Calculated properties

alpha-trisilicon tetranitride (P31c, #159), Nb_Si center, at the 6c position, 4 × N at ⟨d⟩ = 1.74 Å by HSE06 (remark: a further charge may be stable; this method missed its lab check) → highest stable charge 1 e, lowest stable charge -3 e
RuCpEt(CO)2 adsorbed on bare Cu2O(111), coverage 0.81 × 10¹⁴ cm⁻², molecular state by rev-vdW-DF2//r²SCAN+rVV10 (remark: not checked against measurements; the surface is metastable, as it has a lower form) → adsorption energy (negative if bound) -1.15 eV
niobium mononitride (P-6m2, #187), Ru diffusing by the vacancy mechanism, Nb-site species + V_Nb pair, chemical-potential range cut off by elemental precipitation or spontaneous vacancies, stability against other compounds not imposed by PBEsol on r²SCAN geometries (remark: the same calculation in r2SCAN missed its lab check; diffusion in real samples may be far faster) → activation energy of diffusion with equilibrium vacancies (Nb-rich) 5.92 eV, activation energy of diffusion with equilibrium vacancies (N-rich) 3.26 eV
amorphous indium gallium zinc oxide with an atomic ratio of In:Ga:Zn = 2:3:1, O atom (bonded to 1 In and 2 Ga; 2.35 Å from the defect) at an O vacancy holding one H (charge -1; as H on metal; the missing O was bonded to 1 In and 2 Ga; nearest metals Ga at 1.6 Å, Ga at 2.2 Å, In at 2.5 Å, Ga at 2.7 Å and Ga at 3.5 Å) by r²SCAN (remark: such values missed their lab check; a learned potential made the glass; it may ionize in a larger cell; metals trap two of the electrons, and in HSE06 such forms are almost never as stable as charge +1) → quadrupole coupling C_Q of ¹⁷O 5.65 MHz, field-gradient asymmetry η 0.28
bare (111) face of copper, reaction AlMe3 → AlMe2* + Me* (AlMe3 = trimethylaluminium), 0.88 nm² of surface per supercell by RPBE//r²SCAN+rVV10 (remark: not checked against measurements) → reaction energy (from the separated reactants to the adsorbed products) 0.39 eV
Ir(111) surface, no adsorbates or surface termination groups, reaction MoO2Cl2 → MoO2Cl* + Cl* (dissociative adsorption), slab model with a 1.02 nm² lateral cell by r²SCAN+rVV10 → zero-point correction to the reaction energy (from the separated reactants to the product) 0.01 eV
amorphous SiO2 with 4.1×10¹⁴ OH/cm², CF3C2H4SH adsorbed, 1.45 nm² of surface per supercell by transition-state theory on rev-vdW-DF2//r²SCAN+rVV10 (remark: not checked against measurements; one patch of a glass that a learned potential made; the slab has a lower form) → Arrhenius activation energy of molecular desorption (250 °C) 0.57 eV, log10 of the rate constant of molecular desorption in s⁻¹ (150 °C) 10.5, log10 of the rate constant of molecular desorption in s⁻¹ (250 °C) 11.8, log10 of the rate constant of molecular desorption in s⁻¹ (350 °C) 12.7
carbon substituting for silicon at the Σ5 (310)[001] symmetric tilt grain boundary in fluorite NiSi2, replacing the least crowded silicon atom, one solute atom for every 0.92 nm² by r²SCAN (remark: not checked against measurements) → segregation energy from a substitutional site in bulk NiSi2 (negative if bound) -2.12 eV
fcc platinum, B_i center, in the lowest-energy configuration along its migration path by PBEsol (remark: this method missed its lab check) → relaxation volume 9.1 Å³
Si atom occupying an W site in amorphous WSi2, avg. over sites by RPBE on r²SCAN geometries (remark: not checked against measurements; a learned potential made the glass; some hops differ from the host atom's; the glass settled further at some sites; sites were chosen for an easy hop of the host's atom) → binding energy to a neighbouring W vacancy (positive if they attract) 0.63 eV, activation energy of the vacancy hop relative to W's own (barrier difference less binding) -1.63 eV
N vacancy near the Si3N4/polar-Al0.25Ga0.75N interfaces, 0.8 Å into the Al0.25Ga0.75N from interface 2 (N-face (000-1) Al0.25Ga0.75N against Si3N4), site bonded to 3 Ga + 1 Si by HSE06 (remark: one site in one model; a metastable level; this method missed its lab check) → vertical level above valence band of Al0.25Ga0.75N (charge +3 to +2) 1.96 eV, relaxation energy after the vertical transition (charge +3 to +2) 0.96 eV, mass-weighted displacement ΔQ between the charge states (+3/+2) 3.5 amu^½ Å
Mo3Al intermetallic (Pm-3n, #223), freestanding 0.75 nm thick membrane with (111) surface orientation, made, 11-atomic-layer slab with two Al-terminated surfaces by r²SCAN → relaxed interlayer spacing (layers 1 and 2 from the top) 0.760 Å, relaxed interlayer spacing (layers 2 and 3 from the top) 0.507 Å, relaxed interlayer spacing (layers 3 and 4 from the top) 0.680 Å
indium gallium zinc oxide (P2/m, #10), Al_Ga–F_i complex, Ga and Zn ordered in rows, charge 0, spin 1/2, about C1 symmetry, nucleus: Ga with 5 O at 1.87 to 2.14 Å, 3.44 Å from the atom with the most spin by HSE06 → quadrupole coupling eQVzz/h of ⁶⁹Ga 6.81 MHz, field-gradient asymmetry η 0.87, net spin on the atom (in its Voronoi cell) -0.001 electrons, net s spin on the atom (in its PAW sphere) -0.002 electrons, net p spin on the atom (in its PAW sphere) -0.001 electrons, net d spin on the atom (in its PAW sphere) 0.001 electrons
bare TiN(100), reaction [C2HN3]H* + RuO4 → [C2HN3]ORuO2(OH)* at a full inhibitor layer of 1,2,4-triazole (bound by triazole → C2H2N3* + ½ H2; 5.6 per nm²), 1.78 nm² cell, gas at 10 Pa by transition-state theory on r²SCAN+rVV10 (remark: not checked against measurements; with estimated vibrations) → log10 of the prefactor of the reaction from the adsorbed state in s⁻¹ (250 °C) 11.7, log10 of the rate constant of the reaction from the adsorbed state in s⁻¹ (250 °C) -2.6
TS of the silylation Ga(C2H5)3(g) + Si2H6(g) → Ga(C2H5)2(SiH3)(g) + SiH3CH2CH3(g), S = 0 pathway by ωB97X-D3(BJ) → Ga-C distance (breaking bond) 2.16 Å, Ga-C Mayer bond order (breaking bond) 0.56, Si-Si distance (breaking bond) 2.69 Å, Si-Si Mayer bond order (breaking bond) 0.48, Ga-Si distance (forming bond) 2.53 Å, Ga-Si Mayer bond order (forming bond) 0.51
perovskite SrTiO3:Ba (4 Ba_Sr per 8 f.u.), one quasi-random cell, (001) film at +3% biaxial strain, space group Ama2, pseudocubic axes a ≤ b by PBEsol on r²SCAN+rVV10 geometries (remark: this method missed its lab check; for one orientation of the dopants) → optical permittivity along a 5.40, optical permittivity along b 5.40, optical permittivity along c 6.00
non-polar orthorhombic (Pbcn) HfO2 with Al on 12.5% of the cation sites and F on 6.25% of the anion sites, stress-free, one quasi-random Hf28Al4O60F4 cell by r²SCAN+rVV10 → mean Bader charge of Al 2.61 e, mean Bader charge of Hf 2.74 e, mean Bader charge of O -1.39 e, mean Bader charge of F -0.87 e
the gas-phase reaction Y(NEt2)3 + NH3 → Y(NH2)(NEt2)2 + HNEt2 by ωB97M(2)//PBE0-D3(BJ) (remark: not checked against measurements; the saddle lies below the separated products; the reactants first form a complex; the barrier from the reactants' complex may be much higher) → activation enthalpy at 298 K (one step, from separated reactants) -51.9 kJ/mol
monoclinic (P21/c) Hf0.5Zr0.5O2 with Pb on 9.38% of the cation sites and compensating vacancies on 4.69% of the O sites, stress-free, one quasi-random Zr15Hf14Pb3O61 cell by r²SCAN+rVV10 → mean Bader charge of Pb 1.38 e, mean Bader charge of Hf 2.71 e, mean Bader charge of Zr 2.68 e, mean Bader charge of O -1.35 e
amorphous HfO2 with 6.7 OH per nm², reaction Si(nBu)(OH)3 → Si(nBu)(OH)2* + OH* (Si(nBu)(OH)3 = butyltrihydroxysilane), 1.19 nm² cell by HSE06-D3(BJ)//r²SCAN+rVV10 (remark: r2SCAN+rVV10 missed its lab check on barriers; one patch of a glass that a learned potential made; other bonds change too) → activation barrier (from the adsorbed state) 0.79 eV, transition-state energy (relative to the separated reactants) -1.22 eV
gas-phase reaction InH2I → InH2 + I by PBE0-D3(BJ) (remark: not checked against measurements) → bond dissociation enthalpy at 298 K 296.4 kJ/mol, reaction entropy at 298 K and 1 bar 120 J/(mol K)
Y-doped monoclinic HfO2 (P21/c) with Y on 18.8% of cation sites and charge-compensating vacancies on 4.69% of O sites, unstressed, disorder represented by a single Hf26Y6O61 quasirandom cell by LDA → shortest edge of the pseudocubic cell 5.126 Å, middle edge of the pseudocubic cell 5.156 Å, longest edge of the pseudocubic cell 5.259 Å
Si3Ge (P-4m2) with P on 2.08% of the Si sites (7.5×10²⁰ cm⁻³), ordered alloy, periodic array of neutral dopants, site beside 4 Si, at the undoped r2SCAN lattice, site symmetry -42m, no spin-orbit coupling by LAK on r²SCAN geometries (remark: the same calculation in HSE06 missed its lab check; another form is close in energy, and other methods may prefer it) → optical effective mass (undoped host with as many electrons in rigid bands) 0.456 m_e, unscreened plasma energy (undoped host with as many electrons in rigid bands) 1.51 eV
the gas-phase dissociative ionization e⁻ + MoO2Cl(OEt) → MoO2Cl + OEt⁺ (rearranged) + 2 e⁻ by r²SCAN-D4//ωB97X-D3(BJ) (remark: not checked against measurements) → thermochemical threshold energy at 0 K 10.63 eV
gaseous PbS2, name: lead disulfide by B2GP-PLYP-D3(BJ)//ωB97X-D3(BJ) (remark: not checked against measurements) → adiabatic ionization energy 9.39 eV, vertical electron affinity 1.23 eV, adiabatic electron affinity 2.40 eV, anion vertical detachment energy 3.33 eV
single Sc atom on free-standing graphene with a six-atom vacancy (one ring removed) whose 6 edge atoms are each terminated by one H by rev-vdW-DF2 on r²SCAN+rVV10 geometries (remark: not checked against measurements) → barrier to pass through the sheet from where it lands 1.00 eV
lutetium monosilicide (Cmcm, #63), Si excess of 0.2 at.% by r²SCAN + transition-state theory with r²SCAN vibrations (remark: this method missed its lab check on diffusion in compounds; a lower path may exist) → Arrhenius activation energy at 300 °C of the net-transport (not tracer) diffusivity of whole formula units (along b) 3.45 eV, log10 of the net-transport (not tracer) diffusivity of whole formula units in cm²/s at 100 °C (along b) -48.2, log10 of the net-transport (not tracer) diffusivity of whole formula units in cm²/s at 300 °C (along b) -32.0, log10 of the net-transport (not tracer) diffusivity of whole formula units in cm²/s at 400 °C (along b) -27.5, prefactor of the net-transport (not tracer) diffusivity of whole formula units (along b) 0.02 cm²/s, activation volume of the net-transport (not tracer) diffusivity of whole formula units (along b) 0.40 atomic volumes
zincite (zinc(II) oxide), Sb_Zn center, charge +2, spin 1/2, about C3v symmetry, nucleus: Zn with 4 O at 1.93 to 2.11 Å, 3.31 Å from the atom with the most spin, mean of 3 alike by PBEsol on HSE06 geometries (remark: this charge is never the stable one) → quadrupole coupling eQVzz/h of ⁶⁷Zn 25.4 MHz, net spin on the atom (in its Voronoi cell) 0.004 electrons
reaction CFBr2I(g) → CFBr2(g) + I(g) by PBE0-D3(BJ)//ωB97X-D3(BJ) (remark: not checked against measurements) → bond dissociation energy at 0 K 1.78 eV
isolated Ag atom on suspended single-layer h-BN containing a V_B, strained 6% biaxially in tension by r²SCAN+rVV10 (remark: not checked against measurements; leaving the opening costs more) → barrier to pass through the sheet from where it lands 0.64 eV
wurtzite gallium(III) nitride, Sn_Ga–V_Ga complex, spin-polarized, total moment 2 μB at charge state 0 and 1 μB at charge state -1 by r²SCAN (remark: from an extrapolated curve; such barriers missed their lab check, and real ones can be far lower) → classical capture barrier from the configuration-coordinate curves (hole capture at charge -1) 0.28 eV
NH on the mixed aluminum/iridium-terminated IrAl (110) surface by rev-vdW-DF2 → shortest bond from adsorbate N to surface Al 1.91 Å, shortest bond from adsorbate N to surface Ir 2.21 Å, N-H bond length within the adsorbate 1.02 Å